Simulation summary

Calculations on the Ta_i defect in cubic ZnTe with DD-RSH-CAM (remark: a lower state may be missing; this method missed its lab check on levels) yield a 0–0 transition energy for hole capture starting from charge state +1 of 1.59 eV, a relaxation energy E_rel (hole capture, initial charge +1) of 0.24 eV, a mean phonon energy ħω for hole capture at q = +1 of 18 meV, a Huang–Rhys factor (lower bound) for hole capture in the +1 charge state of 13.2, a classical barrier for nonradiative hole capture in charge state +1 of 1.89 eV and a free-to-bound emission peak (radiative hole capture, initial q = +1) of 1.35 eV.
Calculations on the Al_i defect in bixbyite Y2O3 with DD-RSH-CAM (remark: a lower state may be missing; this method missed its lab check on levels) yield a 0–0 transition energy for hole capture starting from charge state +2 of 5.28 eV, a relaxation energy E_rel (hole capture, initial charge +2) of 1.13 eV, a mean phonon energy ħω for hole capture at q = +2 of 54 meV, a Huang–Rhys factor (lower bound) for hole capture in the +2 charge state of 21.1, a classical barrier for nonradiative hole capture in charge state +2 of 3.82 eV and a free-to-bound emission peak (radiative hole capture, initial q = +2) of 4.15 eV.
Calculations on the Cr_i defect in monoclinic ZrO2 in P21/c with DD-RSH-CAM (remark: a lower state may be missing; this method missed its lab check on levels) yield a zero-phonon line for electron capture in charge state +3 of 3.47 eV, an E_rel (e⁻ capture at q = +3) of 1.69 eV, a mean phonon energy ħω for electron capture at q = +3 of 58 meV, a lower-bound Huang-Rhys factor for capture of an electron by the defect with charge +3 of 29.2, a classical nonradiative multiphonon (NMP) barrier for electron capture in charge state +3 of 0.47 eV and an Eem (radiative e⁻ capture, initial charge +3) of 1.78 eV.
With HSE06, we obtain for the Fe_Al defect in monoclinic Al7GaN8 in Cm (ordered compound, not a random alloy, Wyckoff site 2a, 4 × N at d_avg = 1.90 Å) (remark: this method missed its lab check on levels) a 0–0 transition energy for hole capture starting from charge state -1 of 3.25 eV, a relaxation energy E_rel (hole capture, initial charge -1) of 0.67 eV, a mean phonon energy ħω for hole capture at q = -1 of 85 meV, a Huang–Rhys factor (lower bound) for hole capture in the -1 charge state of 7.9, a classical barrier for nonradiative hole capture in charge state -1 of 2.47 eV and a free-to-bound emission peak (radiative hole capture, initial q = -1) of 2.58 eV.